Relaxed structures from a DFT study of SiH3SiHSiH3 adsorbed on Si-terminated Mo3Si(110) precovered with 5.9 I per nm²

They can include metastable forms and reference structures, such as a clean host or a free molecule. Learned potentials proposed many of the starting structures, and made any amorphous part.

A slab (H7I8Mo48Si27), relaxed in rev-vdW-DF2 with the first 32 atoms held:
90
Lattice="11.9807 0 0 -3.9936 11.2955 0 0 0 25" pbc="T T F"
Si 5.99 0 6
Si 9.984 1.412 6
Si 1.997 2.824 6
Si 5.99 4.236 6
Si -1.997 5.648 6
Si 1.997 7.06 6
Si 5.99 8.472 6
Si -1.997 9.884 6
Mo 0.499 0.706 6.865
Mo 3.494 0.706 6.865
Mo -0.499 3.53 6.865
Mo 8.486 3.53 6.865
Mo 4.493 6.354 6.865
Mo 7.488 6.354 6.865
Mo 0.499 9.178 6.865
Mo 3.494 9.178 6.865
Mo 7.987 0.706 7.729
Mo 5.99 2.118 7.729
Mo 3.994 3.53 7.729
Mo 1.997 4.942 7.729
Mo 0 6.354 7.729
Mo -1.997 7.766 7.729
Mo 7.987 9.178 7.729
Mo 5.99 10.589 7.729
Mo 1.498 2.118 8.594
Mo 10.483 2.118 8.594
Mo 6.489 4.942 8.594
Mo 9.485 4.942 8.594
Mo 2.496 7.766 8.594
Mo 5.491 7.766 8.594
Mo -1.498 10.589 8.594
Mo 1.498 10.589 8.594
Si 4.002 1.42 9.431
Si 0.005 4.246 9.448
Si 4.002 5.637 9.427
Si 7.986 7.055 9.401
Si -0.007 8.467 9.448
Si 3.985 9.881 9.444
Si 7.977 11.287 9.448
Si 8.003 2.831 9.453
Mo 9.426 0.616 10.327
Mo 6.568 0.794 10.303
Mo 5.457 3.422 10.341
Mo 2.565 3.609 10.315
Mo 1.449 6.303 10.338
Mo -1.451 6.412 10.337
Mo -2.558 9.104 10.305
Mo 6.511 9.258 10.34
Mo 1.989 0.712 11.137
Mo -0.002 2.118 11.103
Mo 8.001 4.939 11.149
Mo 6.003 6.356 11.07
Mo 3.966 7.754 11.136
Mo 1.999 9.18 11.148
Mo 0.019 10.61 11.092
Mo 9.988 3.535 11.169
Mo 0.396 4.849 12.095
Mo 3.6 5.142 12.058
Mo 8.405 7.614 12.079
Mo -0.393 7.885 12.092
Mo 4.347 1.918 12.195
Mo 4.339 10.433 12.205
Mo 7.619 2.283 12.25
Mo 7.608 10.667 12.255
Si 6.019 0.073 12.645
Si 9.999 1.386 12.688
Si 2.02 2.862 12.662
Si 6.007 4.214 12.675
Si 5.93 8.444 12.689
Si -1.982 9.905 12.659
Si -1.953 5.696 12.856
Si 1.945 7.017 12.866
H 8.626 7.644 13.889
Si 7.661 8.985 14.158
H 10.445 1.792 14.397
Si 11.369 0.473 14.539
I 4.836 5.269 14.704
I 0.899 3.89 14.764
I -0.76 9.014 14.759
H 0.706 1.04 14.947
I 4.133 1.458 14.939
I 4.026 10.245 14.937
I 7.67 2.47 14.96
I 9.678 5.418 15.419
I 2.13 7.287 15.543
H 6.66 11.261 15.745
Si 7.733 8.907 16.525
H 8.251 7.584 16.96
H 6.354 9.126 17.041
H -3.34 9.997 16.993

A slab (H7I8Mo48Si27), relaxed in rev-vdW-DF2 with the first 32 atoms held:
90
Lattice="11.9807 0 0 -3.9936 11.2955 0 0 0 25" pbc="T T F"
Si 5.99 0 6
Si 9.984 1.412 6
Si 1.997 2.824 6
Si 5.99 4.236 6
Si -1.997 5.648 6
Si 1.997 7.06 6
Si 5.99 8.472 6
Si -1.997 9.884 6
Mo 0.499 0.706 6.865
Mo 3.494 0.706 6.865
Mo -0.499 3.53 6.865
Mo 8.486 3.53 6.865
Mo 4.493 6.354 6.865
Mo 7.488 6.354 6.865
Mo 0.499 9.178 6.865
Mo 3.494 9.178 6.865
Mo 7.987 0.706 7.729
Mo 5.99 2.118 7.729
Mo 3.994 3.53 7.729
Mo 1.997 4.942 7.729
Mo 0 6.354 7.729
Mo -1.997 7.766 7.729
Mo 7.987 9.178 7.729
Mo 5.99 10.589 7.729
Mo 1.498 2.118 8.594
Mo 10.483 2.118 8.594
Mo 6.489 4.942 8.594
Mo 9.485 4.942 8.594
Mo 2.496 7.766 8.594
Mo 5.491 7.766 8.594
Mo -1.498 10.589 8.594
Mo 1.498 10.589 8.594
Si 3.995 1.412 9.425
Si 7.984 2.824 9.446
Si 3.998 5.644 9.426
Si 7.998 7.077 9.447
Si -0.001 8.481 9.439
Si 3.987 9.871 9.441
Si 7.986 11.287 9.423
Si -0.001 4.252 9.451
Mo 9.404 0.635 10.308
Mo 6.558 0.795 10.311
Mo 5.466 3.438 10.323
Mo 2.542 3.622 10.303
Mo 1.44 6.293 10.34
Mo -1.465 6.434 10.315
Mo 6.568 9.253 10.324
Mo -2.548 9.097 10.389
Mo 1.997 0.704 11.1
Mo -0.005 2.111 11.098
Mo 9.966 3.502 11.126
Mo 5.999 6.368 11.108
Mo 3.969 7.75 11.117
Mo 0.011 10.6 11.122
Mo 7.993 4.939 11.156
Mo 1.991 9.164 11.166
Mo 4.384 1.946 12.063
Mo 0.415 4.791 12.117
Mo 3.59 5.123 12.056
Mo -0.384 7.884 12.12
Mo 4.354 10.456 12.076
Mo 7.64 10.771 12.091
Mo 7.602 2.248 12.295
Mo 8.341 7.567 12.25
Si 6.03 0.081 12.683
Si 9.955 1.37 12.686
Si 1.98 2.895 12.659
Si 6.008 4.184 12.679
Si -1.974 5.686 12.689
Si 5.993 8.487 12.659
Si -2.021 9.894 12.785
Si 1.939 6.956 12.859
H -0.237 7.8 14.013
H 1.779 11.246 14.576
I 3.214 1.929 14.734
I 4.796 5.239 14.673
Si -0.778 9.173 14.666
I 4.705 9.441 14.727
I 11.444 0.571 14.764
I -0.865 4.625 14.776
I 8.03 7.277 14.98
I 7.674 2.367 15.077
I 1.982 6.933 15.581
Si 0.996 10.435 15.629
H 2.041 9.714 16.396
H 4.363 0.098 16.59
Si -1.457 8.454 16.827
H -1.527 6.989 17.067
H -2.693 9.162 17.273
H -0.331 8.989 17.671

A slab (H7I8Mo48Si27), relaxed in rev-vdW-DF2 with the first 32 atoms held:
90
Lattice="11.9807 0 0 -3.9936 11.2955 0 0 0 25" pbc="T T F"
Si 5.99 0 6
Si 9.984 1.412 6
Si 1.997 2.824 6
Si 5.99 4.236 6
Si -1.997 5.648 6
Si 1.997 7.06 6
Si 5.99 8.472 6
Si -1.997 9.884 6
Mo 0.499 0.706 6.865
Mo 3.494 0.706 6.865
Mo -0.499 3.53 6.865
Mo 8.486 3.53 6.865
Mo 4.493 6.354 6.865
Mo 7.488 6.354 6.865
Mo 0.499 9.178 6.865
Mo 3.494 9.178 6.865
Mo 7.987 0.706 7.729
Mo 5.99 2.118 7.729
Mo 3.994 3.53 7.729
Mo 1.997 4.942 7.729
Mo 0 6.354 7.729
Mo -1.997 7.766 7.729
Mo 7.987 9.178 7.729
Mo 5.99 10.589 7.729
Mo 1.498 2.118 8.594
Mo 10.483 2.118 8.594
Mo 6.489 4.942 8.594
Mo 9.485 4.942 8.594
Mo 2.496 7.766 8.594
Mo 5.491 7.766 8.594
Mo -1.498 10.589 8.594
Mo 1.498 10.589 8.594
Si 3.99 1.421 9.435
Si 7.984 2.82 9.425
Si 0 4.24 9.435
Si 3.991 5.662 9.449
Si 7.989 7.058 9.439
Si 0.006 8.468 9.424
Si 3.994 9.887 9.43
Si 7.962 11.271 9.466
Mo 9.426 0.628 10.318
Mo 6.543 0.797 10.317
Mo 5.422 3.461 10.316
Mo 2.541 3.627 10.322
Mo 1.426 6.254 10.341
Mo -1.417 6.428 10.306
Mo -2.558 9.113 10.308
Mo 6.531 9.225 10.408
Mo 1.993 0.698 11.118
Mo 0.011 2.125 11.124
Mo 9.988 3.535 11.132
Mo 7.973 4.936 11.09
Mo 4.014 7.779 11.131
Mo 1.999 9.178 11.101
Mo -0.009 10.59 11.108
Mo 5.992 6.365 11.156
Mo 4.383 1.965 12.102
Mo 7.614 2.3 12.117
Mo 3.632 5.089 12.117
Mo 8.38 7.645 12.07
Mo -0.356 7.94 12.096
Mo 4.394 10.408 12.081
Mo 0.337 4.727 12.247
Mo 7.604 10.715 12.165
Si -1.981 5.676 12.635
Si 5.962 0.065 12.659
Si 9.915 1.404 12.668
Si 2.01 2.853 12.687
Si 5.955 4.197 12.699
Si 1.944 7.061 12.66
Si -2.052 9.839 12.715
Si 6.049 8.498 12.976
I 8.711 6.532 14.72
I 3.18 10.468 14.741
I 11.116 0.642 14.803
I 3.329 1.994 14.828
I 7.311 2.993 14.838
I 3.172 6.21 14.754
I -0.484 8.977 14.77
I -0.023 4.453 14.99
Si 6.098 8.249 15.482
H 4.912 9.041 15.963
H 5.482 5.04 16.146
H -3.083 9.956 16.07
Si 5.845 6.313 16.832
Si 7.805 9.253 16.802
H 7.121 6.059 17.574
H 8.455 8.206 17.652
H 7.148 10.238 17.721
H 4.773 6.605 17.84
